r2SCAN predicts that copper at the coincidence-lattice interface between the (001) faces of Mo and TiN (area per solute 0.79 nm², supercell with 8:9 surface cells, rotation angle 45°, in-plane strains in TiN of -0.7% and -0.7%) (remark: this method missed its lab check; an idealized interface, with no sites tried inside the TiN) has a Rice-Wang change in the work of separation per solute atom (negative if embrittling) (solute on the Mo fracture surface) of 0.74 eV and a change in the work of separation per area (solute on the Mo fracture surface) of 0.15 J/m².
r2SCAN predicts that a Si dangling bond (backed by three Si, a centre of the Pb family) with added F near the interface of Si4O5N2 on Si(001) (0.9 Å deep in Si, measured from interface 1) (remark: one site in one model; the site was built around H, so may be tight; a lower structure may be missing; not checked against measurements) has a binding energy (positive if bound) relative to interstitial F 5.3 Å into the Si (Fermi level at the VBM of Si) of 1.92 eV, a binding energy (positive if bound) relative to interstitial F 5.3 Å into the Si (Fermi level at mid-gap of Si) of 2.30 eV and a binding energy (positive if bound) relative to interstitial F 5.3 Å into the Si (Fermi level at the CBM of Si) of 2.48 eV.
r2SCAN gives a Zn atom (bonded to 4 O at 1.89 to 2.11 Å) in low-density a-InGaZnO4 model with ρ = 5.24 g·cm⁻³ (undefected host, quenched structure no. 6) (remark: such values missed their lab check; a learned potential made the glass; the sign means little, as η is near 1) a quadrupole coupling C_Q of ⁶⁷Zn of 27.4 MHz and a field-gradient asymmetry η of 0.96.
harmonic transition-state theory on optB88-vdW//rev-vdW-DF2 gives SiH2F* → SiH2* + F* on Si/Ti-terminated Ti5Si3(0001) (remark: the same calculation in rev-vdW-DF2 missed its lab check on barriers; the program warned about an electronic state; the barrier may be too low, as DFT didn't follow the whole path) a log10 of the forward rate constant in s⁻¹ (200 °C) of 8.9, a log10 of the forward rate constant in s⁻¹ (300 °C) of 9.6, a log10 of the forward rate constant in s⁻¹ (400 °C) of 10.1 and a log10 of the backward rate constant in s⁻¹ (300 °C, per site at unit coverages) of 2.9.
harmonic transition-state theory on rev-vdW-DF2 predicts that the reaction Al(CH3)2ClF* + TaF4* → Ta(CH3)F4* + Al(CH3)ClF* on Al-terminated Al3Ta(110) (remark: this method missed its lab check on barriers; the saddle is only one stage's, and another may be higher; the barrier may be too low, as DFT didn't follow the whole path; DFT didn't follow the whole path) has a log10 of the forward rate constant in s⁻¹ (200 °C, per site at unit coverages) of -1.1, a log10 of the forward rate constant in s⁻¹ (300 °C, per site at unit coverages) of 1.0, a log10 of the forward rate constant in s⁻¹ (400 °C, per site at unit coverages) of 2.5 and a log10 of the backward rate constant in s⁻¹ (300 °C, per site at unit coverages) of 1.3.
scalar-relativistic r2SCAN predicts that an isolated pair of neutral C and Ag atoms (lowest electronic state found, the interaction energy over the bare nuclei's repulsion) (remark: not checked against measurements) has a screening function (1 Å apart) of 0.00921, a screening function (1.1 Å apart) of 0.00604, a screening function (1.2 Å apart) of 0.00382, a screening function (1.3 Å apart) of 0.00225, a screening function (1.4 Å apart) of 0.00114 and a screening function (1.5 Å apart) of 0.000361.
ωB97M-V without VV10//ωB97X-D3(BJ) predicts that gaseous In(hfac) (name: (hexafluoroacetylacetonato)indium) (remark: not checked against measurements) has a mean static electronic polarizability of 17.2 Å³.
rev-vdW-DF2 predicts that Al(C2H5)3 adsorbed on the Al/Ni-terminated NiAl(110) surface has a shortest bond from adsorbate Al to surface Ni of 2.59 Å, a shortest bond from adsorbate Al to surface Al of 2.72 Å, a shortest bond from adsorbate C to surface Al of 2.20 Å, a longest Al-C bond length within the adsorbate of 2.26 Å and a longest C-C bond length within the adsorbate of 1.54 Å.
r2SCAN with semicore states predicts that a Ga atom (bonded to 5 O at 1.88 to 2.08 Å) in a-InGaZnO (In:Ga:Zn = 1:2:1) (undefected host, quenched structure no. 4) (remark: such values missed their lab check; a learned potential made the glass) has a quadrupole coupling C_Q of ⁷¹Ga of 12.1 MHz.
r2SCAN+rVV10 gives a shorted capacitor of polar (Pca21) ZrO2 (001) between Al(111) electrodes (8 cation planes thick, fcc Al strained to fit the film, abrupt single-domain model, polarization counted from cubic fluorite) (remark: not checked against measurements; the electrode is strained by up to 6.5%) an out-of-plane electric field in the film (negative if it opposes the polarization) of 0.4 MV/cm.
RPBE gives a single Ru adatom on Ta(110) with Sn in a quarter of its top layer (remark: not checked against measurements; the added element's arrangement is assumed) a barrier for exchange with a surface atom of 0.810 eV.
a mean-field microkinetic model on rev-vdW-DF2 (worse than guessing on published processes) predicts that thermal atomic layer deposition of molybdenum on Mo(110) from sequential pulses of bis(toluene)molybdenum and HCOOH (doses: 10 Pa for 2 s then 100 Pa for 10 s, with 5 s purges) (remark: this model missed its lab check; the model has no sink for the precursor's carbon, so any that stays limits growth; saturation is unsure, as dense layers rebuild the surface; no growth of Mo, with solid C favoured; that may be false, as this functional puts deposition too far uphill; deposition starts late, within 200 more cycles) has a net Mo growth per cycle (400 °C) of 0.00 atoms/nm².
scalar-relativistic PBE0 gives a neutral Li atom interacting with a neutral Zn atom in vacuum (lowest electronic state found, relative to the separated-atom limit) (remark: not checked against measurements) an interaction energy (0.3 Å apart) of 750.0 eV, an interaction energy (0.35 Å apart) of 512.7 eV, an interaction energy (0.4 Å apart) of 366.4 eV, an interaction energy (0.45 Å apart) of 271.0 eV, an interaction energy (0.5 Å apart) of 205.1 eV and an interaction energy (0.6 Å apart) of 120.8 eV.
r2SCAN with a full core hole gives an O atom (neighbours In at 2.08 Å (which has 5 O), In at 2.11 Å (5 O), In at 2.28 Å (6 O), In at 2.49 Å (6 O)) in amorphous In-Zn oxide (In:Zn = 1:1) (defect-free, quenched sample 1, 1 eV broadening, energy scale calibrated to ZnO's measured peak) (remark: such values missed their lab check; a learned potential made the glass) an onset of the O K-edge absorption (where the cross-section reaches 0.25 Mb) of 531.27 eV, a centroid of the O K-edge absorption (over 528 to 548 eV) of 538.12 eV, a peak energy of the O K-edge absorption (1st of 4 peaks) of 532.9 eV, a peak energy of the O K-edge absorption (2nd of 4 peaks) of 535.1 eV, a peak energy of the O K-edge absorption (3rd of 4 peaks) of 537.9 eV and a peak energy of the O K-edge absorption (4th of 4 peaks) of 539.9 eV.
r2SCAN predicts that an O atom (neighbours Ga at 1.84 Å (which has 4 O), Zn at 2.00 Å (4 O), In at 2.25 Å (6 O)) in a-InGaZnO (In:Ga:Zn = 3:1:2) (undefected host, quenched structure no. 5) (remark: not checked against measurements; a learned potential made the glass) has an initial-state O 1s binding-energy shift (relative to its element's mean in the defect-free film) of 0.02 eV.
r2SCAN with half a core hole gives an O atom (neighbours In at 2.05 Å (which has 5 O), In at 2.11 Å (6 O), In at 2.15 Å (6 O)) in amorphous In-Ga oxide (In:Ga = 3:1) (defect-free, quenched sample 1, 1 eV broadening, energy scale calibrated to ZnO's measured peak) (remark: not checked against measurements; a learned potential made the glass) a peak cross-section of the O K-edge absorption (1st of 3 peaks) of 1.49 Mb, a peak cross-section of the O K-edge absorption (2nd of 3 peaks) of 0.74 Mb and a peak cross-section of the O K-edge absorption (3rd of 3 peaks) of 0.67 Mb.